Formula; Space group; System; Method; Longest O bond length in the first coordination shell [Å]; Average strain perpendicular to the loading direction [%]
Pb₄Zr₂Sb₂O₁₃; No. 44; -3.6% [100] uniaxial strain; r²SCAN; 2.321; 1.049